Task: estimate the PBE result for GaAl2P3 (space group P3m1).
Answer: a-axis length 3.894 angstrom, c 9.532 angstrom, density 2.874 g/cc, mean nearest-neighbour (NN) spacing 2.382 angstrom and closest atom–atom distance 2.380 angstrom